| compound | space group | method | conduction-band effective mass [m_0] |
|---|---|---|---|
| K$_{2}$ReF$_{6}$ | P$\bar{3}$m1 | r2SCAN | 24.00 |
| AgBi(SO4)2 | R-3 | r2SCAN | 0.69 |
| Rb$_{2}$K$_{2}$SI$_{2}$ | I4/mmm | r2SCAN+rVV10 | 0.40 |
| Y2Co2O7 | R-3 | r2SCAN+U | 0.95 |
| C$_{2}$H$_{6}$OSe | P$\bar{1}$ | r2SCAN+rVV10 | 0.91 |
| CsB$_{9}$H$_{14}$ | P$\bar{1}$ | r2SCAN | 3.80 |
| spinel Y$_{2}$MgS$_{4}$ | - | r2SCAN | 0.48 |
| K$_{3}$Li$_{2}$HgF$_{9}$ | P$\bar{3}$m1 | r2SCAN | 3.30 |
| BaNiH$_{6}$ | R$\bar{3}$m | r2SCAN | 0.49 |
| C$_{10}$H$_{8}$Cl$_{2}$O$_{3}$ | Cc | r2SCAN+rVV10 | 7.20 |
| Ba2ZnHfS5 | Cmc21 | r2SCAN+rVV10 | 0.53 |
| PtSe2O5 | C2/c | r2SCAN+rVV10 | 1.60 |
| Rb2Ba3Br8 | C2/m | r2SCAN+rVV10 | 0.45 |
| CuIrS$_{2}$ | P2$_{1}$/m | r2SCAN | 0.40 |
| In$_{2}$Te$_{5}$(II) | - | r2SCAN+rVV10 | 0.56 |
| Cs3Nb5O14 | P31m | r2SCAN | 1.60 |